Formula  Space group  Theory  Electronic DOS in a window of about ±0.2 eV centered on the Fermi energy [states/eV per atom]
orthorhombic Be1 C1 Te1 Ti1  I212121  DFT-r2SCAN  0.527
tetragonal Cu1 N2 Rb1 Ta1  P-4m2  RPBE  0.612
Ag3Cu3SnGe  Pmm2  DFT-PBEsol  0.258
hexagonal In2 Li1 Lu2 Zn1  P-6m2  WC  0.763